{"formula": "SnPbMg2Li4", "sg": "R-3m", "case": "ε_[0001] = -1.5%, uniaxial", "xc": "PBEsol", "density of states within about 0.2 eV of the Fermi energy [states/eV per atom]": 0.226}
{"formula": "C15 W2Zr", "case": "biaxially strained by -2.4% in the (001) plane", "xc": "PBE", "density of states within about 0.2 eV of the Fermi energy [states/eV per atom]": 0.467, "energy difference ΔE with respect to the unstrained lattice [meV atom⁻¹]": 21.83, "average in-plane normal stress (+ tensile, − compressive) [GPa]": -7.956}
{"formula": "AgNb", "sg": "P4/nmm", "case": "biaxially strained by -1% in the (001) plane", "xc": "PBEsol", "density of states within about 0.2 eV of the Fermi energy [states/eV per atom]": 0.825, "average vF [10⁵ m/s]": 3.944, "energy difference ΔE with respect to the unstrained lattice [meV atom⁻¹]": 2.569, "average in-plane normal stress (+ tensile, − compressive) [GPa]": -2.491}
{"formula": "WTaSe2Te2", "sg": "P3m1", "case": "biaxially strained by +1% in the (0001) plane", "xc": "rev-vdW-DF2", "density of states within about 0.2 eV of the Fermi energy [states/eV per atom]": 0.518, "energy difference ΔE with respect to the unstrained lattice [meV atom⁻¹]": 2.259, "average in-plane normal stress (+ tensile, − compressive) [GPa]": 1.620}
{"formula": "Co3NiCu3Hg", "sg": "P-6m2", "xc": "LDA (VWN)", "density of states within about 0.2 eV of the Fermi energy [states/eV per atom]": 0.918, "spin polarization near EF [%]": -58.27, "highest spin moment of any atom [μ_B]": 1.493}
{"formula": "Pb3NiP4", "sg": "I-42m", "case": "biaxially strained by +2% in the (100) plane", "xc": "r2SCAN+rVV10", "density of states within about 0.2 eV of the Fermi energy [states/eV per atom]": 0.236, "energy difference ΔE with respect to the unstrained lattice [meV atom⁻¹]": 4.302, "average in-plane normal stress (+ tensile, − compressive) [GPa]": 1.351}
{"formula": "Pt2ThGe2", "sg": "P4/nmm", "xc": "r2SCAN+SOC", "density of states within about 0.2 eV of the Fermi energy [states/eV per atom]": 0.363}
{"formula": "NbTiN2", "sg": "P4/mmm", "case": "biaxially strained by +0.75% in the (001) plane", "xc": "PBEsol", "density of states within about 0.2 eV of the Fermi energy [states/eV per atom]": 0.470, "average vF [10⁵ m/s]": 7.765, "energy difference ΔE with respect to the unstrained lattice [meV atom⁻¹]": 2.373, "average in-plane normal stress (+ tensile, − compressive) [GPa]": 5.393}
{"formula": "Ta2SiC", "sg": "P4/mmm", "xc": "r2SCAN", "density of states within about 0.2 eV of the Fermi energy [states/eV per atom]": 0.427, "average vF [10⁵ m/s]": 7.248, "Hill shear modulus [GPa]": 128.1, "modulus of elasticity (Hill average) [GPa]": 322.5, "elastic stiffness coefficient c11 [GPa]": 389.4, "elastic stiffness coefficient c12 [GPa]": 196.1}
{"formula": "Au2LiAs2", "sg": "I4/mmm", "case": "same cell size and shape as LiAu2P2", "xc": "PBE", "density of states within about 0.2 eV of the Fermi energy [states/eV per atom]": 0.214}
{"formula": "SnAlNiMn", "sg": "F-43m", "case": "same cell size and shape as MnNiGaSn", "xc": "PW91", "density of states within about 0.2 eV of the Fermi energy [states/eV per atom]": 0.582, "average vF [10⁵ m/s]": 3.502, "spin polarization near EF [%]": -28.40, "highest spin moment of any atom [μ_B]": 3.709}
{"formula": "AlTlLi2", "sg": "Fm-3m", "xc": "vdW-DF2", "density of states within about 0.2 eV of the Fermi energy [states/eV per atom]": 0.351, "Hill shear modulus [GPa]": 13.75, "modulus of elasticity (Hill average) [GPa]": 34.86, "elastic stiffness coefficient c11 [GPa]": 31.91, "elastic stiffness coefficient c12 [GPa]": 21.51, "elastic stiffness coefficient c44 [GPa]": 25.75}
{"formula": "BAlNSb", "sg": "Pmm2", "xc": "PBEsol", "density of states within about 0.2 eV of the Fermi energy [states/eV per atom]": 0.284}
{"formula": "ZnPdMn2", "sg": "P4/mmm", "xc": "PBEsol", "remark": "not the ground state", "density of states within about 0.2 eV of the Fermi energy [states/eV per atom]": 0.626, "average vF [10⁵ m/s]": 4.320, "spin polarization near EF [%]": -40.33, "highest spin moment of any atom [μ_B]": 3.658}
{"formula": "Pb3Mg2As3", "sg": "P4mm", "xc": "LDA", "remark": "doubtful", "density of states within about 0.2 eV of the Fermi energy [states/eV per atom]": 0.472}
{"formula": "SrSi2", "sg": "P-3m1", "xc": "LDA", "density of states within about 0.2 eV of the Fermi energy [states/eV per atom]": 0.245, "average vF [10⁵ m/s]": 6.171, "polarization-averaged intraband plasma energy [eV]": 3.626, "bare in-plane plasma frequency ωp,ab [eV]": 3.898, "c-axis Drude plasma frequency [eV]": 3.009, "direction-averaged resistivity scaling figure of merit (ρ0λ) [10⁻¹⁶ Ω m²]": 27.51}
{"formula": "ordered Si0.5Sn0.5", "sg": "P3m1", "xc": "optB88-vdW", "density of states within about 0.2 eV of the Fermi energy [states/eV per atom]": 0.165}
{"formula": "NiCoMn", "sg": "P3m1", "case": "biaxially strained by -3% in the (0001) plane", "xc": "LDA", "density of states within about 0.2 eV of the Fermi energy [states/eV per atom]": 1.612, "average vF [10⁵ m/s]": 2.683, "highest spin moment of any atom [μ_B]": 0.000}
{"formula": "ordered Mo0.5W0.5", "sg": "Cmmm", "xc": "LDA", "density of states within about 0.2 eV of the Fermi energy [states/eV per atom]": 0.554, "average vF [10⁵ m/s]": 7.570}
{"formula": "Hf2CoPt3Si4", "sg": "C222", "xc": "PBEsol", "density of states within about 0.2 eV of the Fermi energy [states/eV per atom]": 0.535, "spin polarization near EF [%]": 10.99, "highest spin moment of any atom [μ_B]": 0.563}
{"formula": "Hf4SeS3Te4", "case": "sheet", "xc": "r2SCAN", "density of states within about 0.2 eV of the Fermi energy [states/eV per atom]": 0.132}
{"formula": "B2 ruthenium aluminide", "sg": "Pm-3m", "xc": "PBEsol", "density of states within about 0.2 eV of the Fermi energy [states/eV per atom]": 0.821, "average vF [10⁵ m/s]": 5.400}
{"formula": "AlTa", "sg": "P4/mmm", "xc": "PBE", "remark": "doubtful", "density of states within about 0.2 eV of the Fermi energy [states/eV per atom]": 0.370}
{"formula": "Ni2RuSi6", "sg": "P-3m1", "xc": "r2SCAN", "density of states within about 0.2 eV of the Fermi energy [states/eV per atom]": 0.228}
{"formula": "VSe", "sg": "P63/mmc", "xc": "PBE", "remark": "not the ground state", "density of states within about 0.2 eV of the Fermi energy [states/eV per atom]": 0.740, "average vF [10⁵ m/s]": 2.415, "spin polarization near EF [%]": 51.57, "highest spin moment of any atom [μ_B]": 2.005}
{"formula": "titanium diselenide (TiSe2)", "sg": "P4_2/nmc", "case": "same cell size and shape as ZrSe2", "xc": "PBE", "remark": "doubtful", "density of states within about 0.2 eV of the Fermi energy [states/eV per atom]": 0.297}
{"formula": "delta-titanium nitride", "xc": "optB88-vdW", "density of states within about 0.2 eV of the Fermi energy [states/eV per atom]": 0.436, "average vF [10⁵ m/s]": 6.815}
{"formula": "PtNiPdFe", "sg": "P4/mmm", "case": "biaxially strained by -1.2% in the (001) plane", "xc": "PBEsol", "density of states within about 0.2 eV of the Fermi energy [states/eV per atom]": 0.940, "spin polarization near EF [%]": -59.87, "highest spin moment of any atom [μ_B]": 3.082, "energy difference ΔE with respect to the unstrained lattice [meV atom⁻¹]": 3.524, "average in-plane normal stress (+ tensile, − compressive) [GPa]": -3.563}
{"formula": "Al2Hf4CN", "sg": "P-3m1", "xc": "PBEsol", "density of states within about 0.2 eV of the Fermi energy [states/eV per atom]": 0.360}
{"formula": "Sr2TiRuO6", "sg": "P4/mmm", "case": "at 6 GPa", "xc": "optB88-vdW", "density of states within about 0.2 eV of the Fermi energy [states/eV per atom]": 0.350}
{"formula": "WC-type molybdenum phosphide", "case": "ε_[0001] = +1.6%, uniaxial", "xc": "revPBE", "density of states within about 0.2 eV of the Fermi energy [states/eV per atom]": 0.373, "average vF [10⁵ m/s]": 6.422}
{"formula": "Ti3V2CN4", "sg": "R3m", "case": "at 9 GPa", "xc": "PBEsol", "density of states within about 0.2 eV of the Fermi energy [states/eV per atom]": 0.469}